formula & symmetry & method & remark & energy difference ΔE with respect to the P3m1 phase [meV per atom] \\
\hline
CuAu-I ordered In$_{0.5}$Ga$_{0.5}$As & - & r²SCAN & - & -20.08 \\
ordered MgS$_{0.5}$Te$_{0.5}$ & R3m & LDA & doubtful: it includes the strain energy of another functional's geometry & 7.16 \\
ZrSSe & P6$_3$mc & MS-PBEl & doubtful: it includes the strain energy of another functional's geometry & -0.53 \\
ordered ZnSe$_{0.5}$Te$_{0.5}$ & R3m & GGA-PBEsol & - & -5.12 \\